First-principles data

When SnPb<sub>3</sub>Se<sub>4</sub> in No. 12 (under an applied pressure of 1 GPa) is calculated with MACE-MPA-0 (machine-learned potential), the volume is 29.0 Å³ per atom.

We ran DFT (PBEsol) on Al<sub>3</sub>Pu in No. 166 (remark: not the ground state) and found that its volume is 18.7 Å³ per atom.

We ran HLE17 on Zr<sub>2</sub>HfSe<sub>6</sub> in No. 163 and found that its mean electron mass is 0.61 electron masses.

When TiTaSi in No. 189 is calculated with OFR2, the density of states within about 0.2 eV of the Fermi level is 0.819 states/eV per atom.

We ran optB88-vdW on RhSrBaGe in No. 160 ((0001)-plane biaxial strain: -3%) (remark: doubtful) and found that its mean Fermi velocity is 2.572 10⁵ m/s.

When CsCl-type ScAs in Pm-3m is calculated with hybrid DFT (HSE06) (remark: doubtful), the mean Fermi velocity is 3.644 10⁵ m/s.

When In<sub>2</sub>Y<sub>6</sub>O in No. 225 is calculated with MACE-MPA-0 (machine-learned potential), the bulk modulus is 58 GPa.

We ran GW (G0W0@r2SCAN) on AlGaBAs<sub>3</sub> in No. 8 and found that its theoretical smallest direct gap is 1.781 eV.